Relaxed structures from a DFT study of randomly placed Hf atoms on Sc sites in Al3Sc (Pm-3m); 12.0 per 100 lattice sites, or 48% of the Sc sites

They can include metastable forms, forms that only their symmetry keeps from distorting, and reference structures, such as a clean host or a free molecule. Many lattices were held, and may come from another functional. Learned potentials proposed many of the starting structures, and made any amorphous part.

A periodic cell (156 Al, 25 Hf and 27 Sc atoms), relaxed in PBEsol with the lattice free:
208
Lattice="0.0005 8.1282 -12.1916 -0.0011 12.1944 8.1291 16.2299 -0.0007 -0.0012" pbc="T T T"
Sc 4.066 8.126 -12.191
Sc 12.165 8.126 -12.188
Sc 16.228 8.121 -12.184
Al 2.033 8.125 -10.155
Al 6.088 8.132 -10.159
Al 10.142 8.131 -10.158
Al 14.197 8.126 -10.158
Al 4.066 10.162 -10.158
Al 8.117 10.162 -10.159
Al 12.163 10.162 -10.157
Al 16.227 10.16 -10.158
Al 2.029 6.092 -8.127
Al 6.092 6.092 -8.129
Al 10.142 6.092 -8.131
Al 14.2 6.092 -8.133
Hf 4.065 8.129 -8.128
Hf 8.12 8.127 -8.129
Sc 12.167 8.13 -8.131
Sc 16.225 8.128 -8.129
Al 2.031 10.166 -8.124
Al 6.091 10.166 -8.13
Al 10.145 10.163 -8.131
Al 14.195 10.164 -8.126
Hf 0 12.2 -8.124
Sc 4.068 12.195 -8.126
Hf 8.116 12.195 -8.125
Hf 12.168 12.197 -8.129
Al 2.029 4.062 -6.095
Al 6.09 4.064 -6.098
Al 0.001 6.094 -6.098
Al 4.061 6.093 -6.097
Al 8.113 6.091 -6.1
Al 12.168 6.092 -6.102
Al 2.031 8.13 -6.099
Al 6.092 8.13 -6.099
Al 10.142 8.132 -6.101
Al 14.197 8.132 -6.097
Al 4.062 10.164 -6.097
Al 8.116 10.165 -6.099
Al 12.166 10.164 -6.098
Al 16.228 10.164 -6.098
Al 2.028 12.194 -6.097
Al 6.093 12.196 -6.096
Al 10.142 12.201 -6.097
Al 14.197 12.199 -6.095
Al 4.064 14.222 -6.096
Al 8.119 14.222 -6.096
Al 12.165 14.225 -6.095
Al 16.224 14.224 -6.094
Al 2.028 16.257 -6.095
Al 6.092 16.258 -6.094
Al 10.141 16.254 -6.094
Al 14.2 16.25 -6.096
Sc 4.063 4.062 -4.067
Hf 8.117 4.062 -4.07
Sc 12.167 4.059 -4.069
Sc 16.228 4.065 -4.066
Al 2.028 6.096 -4.066
Al 6.092 6.093 -4.068
Al 10.141 6.096 -4.066
Al 14.198 6.098 -4.064
Hf 4.064 8.133 -4.064
Sc 8.119 8.133 -4.065
Sc 12.165 8.128 -4.067
Sc 16.226 8.134 -4.07
Al 2.03 10.164 -4.062
Al 6.09 10.166 -4.067
Al 10.143 10.161 -4.069
Al 14.196 10.162 -4.063
Sc 0.001 12.196 -4.061
Sc 4.06 12.193 -4.069
Hf 8.115 12.196 -4.068
Hf 12.171 12.196 -4.066
Al 2.029 14.223 -4.062
Al 6.09 14.223 -4.067
Al 10.139 14.227 -4.068
Al 14.202 14.222 -4.063
Sc 16.227 16.248 -4.063
Hf 4.065 16.256 -4.061
Sc 8.116 16.253 -4.063
Hf 12.166 16.252 -4.063
Al 2.028 18.288 -4.058
Al 6.093 18.289 -4.064
Al 10.139 18.287 -4.066
Al 14.198 18.288 -4.061
Hf 8.118 20.319 -4.062
Al 4.067 2.03 -2.031
Al 8.116 2.027 -2.032
Al 12.163 2.031 -2.031
Al 16.226 2.028 -2.032
Al 2.029 4.071 -2.031
Al 6.088 4.061 -2.029
Al 10.146 4.058 -2.03
Al 14.196 4.068 -2.031
Al 0 6.101 -2.03
Al 4.059 6.098 -2.032
Al 8.114 6.097 -2.031
Al 12.168 6.096 -2.032
Al 2.031 8.135 -2.034
Al 6.09 8.13 -2.031
Al 10.14 8.132 -2.032
Al 14.199 8.136 -2.034
Al 4.058 10.16 -2.035
Al 8.116 10.161 -2.034
Al 12.172 10.162 -2.035
Al 16.228 10.16 -2.034
Al 2.032 12.192 -2.033
Al 6.09 12.193 -2.033
Al 10.143 12.198 -2.033
Al 14.197 12.196 -2.036
Al 4.056 14.225 -2.034
Al 8.117 14.225 -2.035
Al 12.171 14.224 -2.035
Al 16.227 14.223 -2.036
Al 14.2 16.248 -2.035
Al 2.031 16.254 -2.032
Al 6.089 16.257 -2.032
Al 10.139 16.252 -2.032
Al -0.001 18.286 -2.028
Al 4.06 18.288 -2.028
Al 8.114 18.288 -2.033
Al 12.167 18.286 -2.032
Al 2.031 2.033 0.007
Al 6.085 2.034 0.003
Al 10.146 2.03 0.003
Al 14.196 2.03 0.005
Sc -0.002 4.069 0.008
Sc 4.063 4.068 0.006
Hf 8.115 4.068 0.003
Hf 12.167 4.067 0.003
Al 2.028 6.1 0.001
Al 6.09 6.097 0.002
Al 10.141 6.102 0.007
Al 14.199 6.102 0.007
Sc 4.066 8.131 0.002
Sc 8.117 8.133 -0.001
Sc 12.163 8.131 0
Hf 16.226 8.132 0.001
Al 2.03 10.165 -0.001
Al 6.088 10.162 0.002
Al 10.145 10.161 0.001
Al 14.196 10.163 -0.002
Hf -0.001 12.192 -0.002
Hf 4.063 12.191 0
Hf 8.115 12.192 -0.001
Hf 12.168 12.193 0.002
Al 2.031 14.223 -0.001
Al 6.085 14.224 0
Al 10.143 14.225 -0.004
Al 14.2 14.221 -0.006
Hf 0.002 16.254 -0.001
Sc 4.066 16.255 0.003
Sc 8.112 16.252 -0.007
Hf 12.165 16.253 -0.003
Al 2.03 4.069 2.036
Al 6.09 4.063 2.032
Al 10.144 4.067 2.034
Al 14.194 4.073 2.034
Al 4.061 6.098 2.033
Al 8.12 6.098 2.03
Al 12.167 6.101 2.031
Al 16.223 6.101 2.03
Al 2.032 8.133 2.035
Al 6.09 8.133 2.032
Al 10.141 8.128 2.032
Al 14.195 8.129 2.033
Al 4.06 10.161 2.034
Al 8.116 10.161 2.033
Al 12.167 10.162 2.032
Al 16.227 10.159 2.033
Al 2.034 12.192 2.034
Al 6.087 12.19 2.03
Al 10.146 12.191 2.03
Al 14.192 12.193 2.034
Al 4.057 14.224 2.036
Al 8.116 14.226 2.034
Al 12.17 14.223 2.033
Al 16.227 14.225 2.035
Al 10.141 16.255 2.027
Al 14.199 16.251 2.032
Al 2.031 6.097 4.065
Al 6.093 6.098 4.066
Al 10.139 6.1 4.067
Al 14.198 6.1 4.064
Hf 4.065 8.132 4.064
Hf 8.119 8.13 4.065
Hf 12.165 8.131 4.062
Sc 16.225 8.129 4.062
Al 2.029 10.162 4.063
Al 6.092 10.159 4.066
Al 10.142 10.158 4.066
Al 14.194 10.161 4.062
Sc 4.063 12.19 4.065
Hf 8.119 12.191 4.066
Sc 12.165 12.195 4.068
Sc 16.225 12.187 4.059
Al 2.03 14.225 4.061
Al 6.086 14.225 4.068
Al 10.143 14.224 4.067
Al 14.196 14.222 4.059
Al 4.064 10.164 6.098
Al 8.115 10.165 6.099
Al 12.162 10.16 6.098
Al 16.227 10.161 6.097
Al 2.028 12.188 6.098
Al 6.089 12.193 6.099
Al 10.141 12.192 6.099
Al 14.198 12.189 6.097

A periodic cell (156 Al, 25 Hf and 27 Sc atoms), relaxed in PBEsol with the lattice free:
208
Lattice="-12.1939 -8.1363 -4.0417 -8.1356 4.0421 12.196 -4.0409 12.1947 -8.1354" pbc="T T T"
Al -14.203 4.057 -10.147
Al -12.168 6.093 -10.15
Al -14.204 2.028 -8.113
Hf -16.234 4.053 -8.117
Hf -12.17 4.06 -8.117
Al -14.201 6.087 -8.114
Al -10.143 6.092 -8.12
Hf -12.17 8.122 -8.123
Hf -8.111 8.125 -8.129
Al -6.077 10.156 -8.124
Al -12.18 -2.035 -6.077
Al -14.211 -0.002 -6.08
Al -10.154 -0.001 -6.081
Al -16.24 2.021 -6.077
Al -12.179 2.026 -6.083
Al -8.128 2.029 -6.087
Al -18.272 4.044 -6.08
Al -14.206 4.057 -6.084
Al -10.144 4.062 -6.089
Al -16.231 6.084 -6.085
Al -12.171 6.091 -6.091
Al -8.123 6.092 -6.095
Al -14.201 8.113 -6.09
Al -10.144 8.121 -6.093
Al -6.08 8.132 -6.099
Al -8.111 10.151 -6.101
Al -4.048 10.159 -6.106
Al -6.071 12.182 -6.105
Al -10.159 -2.036 -4.051
Sc -16.246 -0.009 -4.053
Sc -12.182 -0.008 -4.053
Hf -8.127 -0.004 -4.055
Al -18.276 2.017 -4.051
Al -14.21 2.024 -4.055
Al -10.153 2.025 -4.057
Al -6.092 2.028 -4.058
Hf -12.175 4.054 -4.055
Sc -8.123 4.059 -4.062
Sc -4.065 4.062 -4.063
Al -14.209 6.083 -4.057
Al -10.141 6.09 -4.064
Al -6.086 6.096 -4.065
Al -2.02 6.1 -4.069
Sc -16.237 8.114 -4.06
Hf -12.174 8.118 -4.063
Hf -8.118 8.121 -4.066
Hf -4.05 8.128 -4.069
Al -14.204 10.145 -4.058
Al -10.143 10.149 -4.071
Al -6.077 10.152 -4.075
Hf -8.112 12.179 -4.072
Sc -12.186 -4.069 -4.04
Al -14.218 -2.043 -4.048
Sc -16.24 4.05 -4.05
Al -18.273 6.079 -4.049
Al -12.193 -6.107 -2.011
Al -14.222 -4.081 -2.014
Al -10.159 -4.071 -2.013
Al -6.098 -4.069 -2.02
Al -16.254 -2.045 -2.014
Al -12.183 -2.045 -2.017
Al -8.125 -2.041 -2.021
Al -18.28 -0.017 -2.011
Al -14.217 -0.008 -2.017
Al -10.156 -0.008 -2.023
Al -6.092 -0.011 -2.028
Al -16.243 2.018 -2.018
Al -12.18 2.026 -2.026
Al -8.126 2.022 -2.032
Al -4.063 2.025 -2.03
Al -18.278 4.049 -2.015
Al -14.212 4.055 -2.021
Al -10.152 4.056 -2.028
Al -6.09 4.057 -2.033
Al -2.024 4.066 -2.032
Al -20.305 6.071 -2.012
Al -16.238 6.08 -2.019
Al -12.179 6.082 -2.025
Al -8.125 6.091 -2.032
Al -4.055 6.093 -2.035
Al -18.27 8.11 -2.017
Al -14.213 8.113 -2.028
Al -10.143 8.117 -2.032
Al -6.087 8.125 -2.038
Al -16.238 10.141 -2.024
Al -12.176 10.146 -2.034
Al -8.116 10.15 -2.037
Al -10.14 12.173 -2.041
Al -14.226 -6.113 0.017
Sc -16.257 -4.082 0.02
Sc -12.191 -4.077 0.019
Al -14.221 -2.046 0.021
Al -10.156 -2.043 0.01
Al -6.099 -2.042 0.01
Hf -16.255 -0.011 0.019
Hf -12.185 -0.012 0.014
Hf -8.125 -0.012 0.009
Hf -4.063 -0.012 0.002
Al -18.281 2.014 0.028
Al -14.215 2.021 0.015
Al -10.155 2.018 0.003
Al -6.092 2.023 0.002
Al -2.029 2.029 0.003
Hf -20.309 4.043 0.026
Sc -16.244 4.047 0.017
Sc -12.187 4.05 0.01
Hf -8.122 4.056 -0.002
Sc -4.058 4.06 -0.003
Al -22.34 6.072 0.028
Al -18.274 6.079 0.024
Al -14.214 6.078 0.008
Al -10.151 6.086 -0.003
Al -6.091 6.089 -0.004
Sc -24.365 8.096 0.022
Sc -20.309 8.107 0.02
Hf -16.248 8.111 0.012
Hf -12.179 8.115 0.005
Sc -8.116 8.126 -0.002
Al -18.275 10.138 0.018
Al -14.214 10.146 0.008
Al -10.146 10.145 -0.004
Hf -12.176 12.171 0.003
Sc -8.112 12.175 -0.008
Al -10.143 14.208 -0.003
Al -12.194 -2.049 2.048
Al -8.124 -2.047 2.041
Al -10.158 -0.015 2.042
Al -6.099 -0.019 2.039
Al -12.191 2.018 2.047
Al -8.124 2.017 2.038
Al -4.065 2.023 2.034
Al -18.28 4.045 2.049
Al -14.22 4.05 2.044
Al -10.154 4.05 2.041
Al -6.093 4.05 2.033
Al -16.255 6.073 2.044
Al -12.191 6.083 2.038
Al -8.123 6.084 2.032
Al -18.281 8.106 2.043
Al -14.216 8.114 2.041
Al -10.154 8.116 2.035
Al -16.248 10.142 2.043
Al -12.19 10.142 2.038
Al -8.12 10.15 2.033
Al -14.214 12.167 2.039
Al -10.144 12.173 2.036
Al -12.179 14.203 2.033
Al -14.229 -4.079 2.052
Al -16.257 -2.052 2.056
Al -18.287 -0.013 2.052
Al -14.221 -0.014 2.051
Al -20.313 2.01 2.053
Al -16.257 2.019 2.05
Al -22.347 4.041 2.052
Al -20.308 6.075 2.051
Sc -16.262 -4.089 4.089
Al -18.29 -2.055 4.089
Al -14.229 -2.051 4.082
Hf -20.32 -0.021 4.09
Hf -16.258 -0.017 4.084
Sc -12.191 -0.021 4.08
Sc -8.13 -0.021 4.066
Al -18.288 2.015 4.085
Al -14.224 2.016 4.081
Al -10.161 2.014 4.069
Al -6.095 2.015 4.062
Hf -20.312 4.04 4.083
Hf -16.255 4.045 4.075
Sc -12.193 4.046 4.07
Sc -8.121 4.047 4.069
Al -18.284 6.072 4.078
Al -14.223 6.076 4.071
Al -10.157 6.082 4.068
Al -6.094 6.086 4.067
Hf -16.252 8.109 4.074
Sc -12.189 8.115 4.074
Sc -8.123 8.118 4.065
Al -14.22 10.141 4.066
Al -10.152 10.144 4.071
Sc -12.185 12.171 4.07
Al -18.295 -4.087 6.124
Al -20.323 -2.06 6.123
Al -16.263 -2.053 6.119
Al -18.291 -0.017 6.12
Al -14.229 -0.017 6.113
Al -10.166 -0.028 6.106
Al -16.264 2.012 6.115
Al -12.203 2.01 6.107
Al -8.129 2.011 6.103
Al -4.068 2.017 6.092
Al -14.226 4.04 6.109
Al -10.161 4.046 6.102
Al -6.096 4.053 6.098
Al -12.196 6.076 6.104
Al -8.122 6.081 6.1
Al -14.223 8.107 6.104
Al -10.158 8.118 6.101
Al -12.186 10.139 6.1
Sc -12.205 -0.023 8.143
Al -14.227 2.008 8.145
Al -10.165 2.006 8.143
Sc -12.197 4.037 8.138
Sc -8.128 4.044 8.137
Al -10.159 6.079 8.138
Al -18.294 -2.061 8.155
Hf -16.262 -0.025 8.151
Al -12.206 2.004 10.172
Al -10.166 4.039 10.17

A periodic cell (156 Al, 25 Hf and 27 Sc atoms), relaxed in PBEsol with the lattice free:
208
Lattice="-4.0614 12.2091 0.0006 0.0016 -0.0003 -16.2299 -16.2535 -4.0723 0.0015" pbc="T T T"
Al -10.154 -2.035 -16.221
Hf -12.187 -0.005 -16.221
Hf -8.119 0 -16.222
Hf -4.06 0.001 -16.226
Al -14.22 2.027 -16.223
Al -10.154 2.031 -16.219
Al -6.093 2.031 -16.223
Sc -16.258 4.062 -16.225
Hf -12.188 4.064 -16.222
Hf -8.122 4.068 -16.225
Al -14.218 6.102 -16.221
Al -10.15 6.099 -16.218
Al -6.094 6.1 -16.227
Hf -16.249 8.14 -16.223
Sc -12.177 8.138 -16.221
Sc -8.12 8.139 -16.225
Sc -4.066 8.139 -16.225
Al -10.152 10.177 -16.219
Al -16.257 -2.037 -14.201
Al -12.189 -2.036 -14.197
Al -8.123 -2.036 -14.196
Al -14.221 -0.003 -14.199
Al -10.153 0.004 -14.194
Al -6.09 0.002 -14.198
Al -2.032 0.004 -14.201
Al -16.25 2.031 -14.201
Al -12.181 2.029 -14.195
Al -8.123 2.03 -14.194
Al -4.066 2.032 -14.2
Al -18.286 4.069 -14.201
Al -14.221 4.068 -14.198
Al -10.151 4.064 -14.2
Al -6.091 4.063 -14.201
Al -2.034 4.062 -14.204
Al -16.249 6.103 -14.199
Al -12.182 6.105 -14.2
Al -8.125 6.102 -14.203
Al -4.069 6.102 -14.206
Al -18.286 8.143 -14.198
Al -14.215 8.139 -14.197
Al -10.151 8.135 -14.201
Al -6.094 8.136 -14.2
Al -8.125 10.172 -14.198
Al -4.065 10.176 -14.198
Al -14.22 -2.034 -12.176
Al -10.153 -2.039 -12.173
Hf -16.254 -0.004 -12.175
Sc -12.185 -0.009 -12.174
Hf -8.121 -0.002 -12.177
Sc -4.063 0.001 -12.176
Hf -0.005 0.003 -12.175
Al -14.219 2.033 -12.175
Al -10.153 2.031 -12.178
Al -6.093 2.034 -12.177
Al -2.037 2.035 -12.176
Sc -16.258 4.072 -12.175
Hf -12.185 4.065 -12.174
Hf -8.12 4.067 -12.171
Hf -4.064 4.065 -12.172
Al -18.285 6.104 -12.17
Al -14.218 6.105 -12.174
Al -10.151 6.101 -12.175
Al -6.094 6.102 -12.175
Al -2.031 6.104 -12.173
Sc -16.25 8.141 -12.172
Hf -12.181 8.141 -12.177
Hf -8.119 8.142 -12.175
Sc -4.066 8.139 -12.177
Al -10.149 10.173 -12.17
Al -6.097 10.172 -12.17
Al -8.117 -2.035 -10.152
Al -8.126 10.173 -10.15
Al -16.261 -2.038 -10.141
Al -12.188 -2.038 -10.146
Al -14.223 -0.002 -10.144
Al -10.156 -0.002 -10.149
Al -6.087 -0.005 -10.15
Al -2.036 -0.001 -10.148
Al -16.256 2.033 -10.142
Al -12.185 2.031 -10.148
Al -8.121 2.032 -10.15
Al -4.064 2.033 -10.148
Al -18.287 4.069 -10.143
Al -14.219 4.07 -10.148
Al -10.153 4.07 -10.147
Al -6.091 4.067 -10.148
Al -2.037 4.067 -10.146
Al -16.252 6.105 -10.146
Al -12.182 6.102 -10.145
Al -8.126 6.101 -10.143
Al -4.066 6.105 -10.14
Al -18.285 8.138 -10.143
Al -14.22 8.139 -10.147
Al -10.149 8.14 -10.144
Al -6.093 8.142 -10.145
Al -4.07 10.175 -10.148
Al -14.224 -2.037 -8.113
Al -10.158 -2.036 -8.12
Sc -16.264 -0.003 -8.116
Sc -12.193 -0.007 -8.122
Hf -8.118 0.001 -8.122
Hf -4.06 0 -8.12
Hf -0.009 0.002 -8.116
Al -14.223 2.031 -8.117
Al -10.154 2.031 -8.123
Al -6.089 2.032 -8.122
Al -2.036 2.033 -8.115
Sc -16.254 4.07 -8.118
Sc -12.184 4.063 -8.122
Sc -8.118 4.071 -8.121
Sc -4.062 4.064 -8.118
Al -18.282 6.103 -8.11
Al -14.219 6.105 -8.12
Al -10.153 6.104 -8.125
Al -6.093 6.105 -8.116
Al -2.034 6.107 -8.112
Sc -16.254 8.139 -8.117
Hf -12.181 8.138 -8.121
Sc -8.12 8.14 -8.12
Hf -4.063 8.137 -8.118
Al -10.147 10.174 -8.123
Al -6.098 10.174 -8.115
Al -16.26 -2.038 -6.085
Al -12.191 -2.038 -6.085
Al -14.224 -0.006 -6.086
Al -10.156 -0.005 -6.087
Al -6.088 -0.002 -6.086
Al -2.036 0 -6.086
Al -16.262 2.031 -6.086
Al -12.191 2.029 -6.087
Al -8.119 2.034 -6.089
Al -4.06 2.035 -6.083
Al -18.282 4.068 -6.086
Al -14.222 4.068 -6.085
Al -10.154 4.068 -6.087
Al -6.092 4.07 -6.085
Al -2.034 4.071 -6.087
Al -16.259 6.103 -6.083
Al -12.188 6.105 -6.089
Al -8.119 6.102 -6.09
Al -4.06 6.105 -6.089
Al -18.284 8.136 -6.085
Al -14.218 8.14 -6.085
Al -10.153 8.143 -6.086
Al -6.097 8.144 -6.087
Al -12.182 10.172 -6.086
Al -8.12 10.174 -6.084
Al -4.066 10.177 -6.082
Al -14.222 -2.034 -4.05
Al -10.157 -2.036 -4.053
Hf -16.257 -0.005 -4.051
Sc -12.187 -0.006 -4.052
Sc -8.12 0.002 -4.053
Sc -4.061 -0.001 -4.055
Hf -0.004 0.006 -4.055
Al -18.282 2.034 -4.055
Al -14.224 2.029 -4.051
Al -6.09 2.036 -4.052
Al -2.035 2.035 -4.054
Sc -16.257 4.071 -4.05
Sc -12.188 4.064 -4.053
Sc -8.122 4.064 -4.056
Hf -4.062 4.065 -4.056
Al -18.283 6.105 -4.054
Al -14.222 6.102 -4.052
Al -10.155 6.103 -4.053
Al -6.094 6.103 -4.054
Sc -16.253 8.141 -4.055
Sc -8.121 8.141 -4.054
Hf -4.065 8.142 -4.052
Al -10.152 10.174 -4.059
Al -6.094 10.175 -4.058
Al -10.157 2.031 -4.048
Sc -12.185 8.142 -4.047
Al -16.257 -2.037 -2.026
Al -12.194 -2.036 -2.026
Al -8.128 -2.034 -2.023
Al -14.223 -0.006 -2.022
Al -10.153 0.001 -2.025
Al -6.093 0.007 -2.025
Al -2.032 0.005 -2.025
Al -16.257 2.03 -2.022
Al -12.186 2.029 -2.024
Al -8.123 2.034 -2.025
Al -4.063 2.033 -2.029
Al -18.287 4.069 -2.021
Al -14.22 4.065 -2.022
Al -10.153 4.062 -2.022
Al -6.096 4.067 -2.025
Al -2.032 4.066 -2.021
Al -16.257 6.104 -2.024
Al -12.188 6.1 -2.021
Al -8.119 6.101 -2.022
Al -4.064 6.107 -2.023
Al -18.285 8.14 -2.024
Al -14.219 8.14 -2.022
Al -10.153 8.137 -2.024
Al -6.094 8.139 -2.026
Al -8.12 10.174 -2.027
Al -4.063 10.176 -2.031
Al -14.22 -2.031 0.002
Sc -16.256 -0.005 0.003
Hf -0.006 0.004 0.001
Al -2.033 2.034 0.001
Hf -4.063 4.065 0.002
Al -18.284 6.103 0
Al -2.034 6.103 -0.002
Al -6.097 10.178 0.001
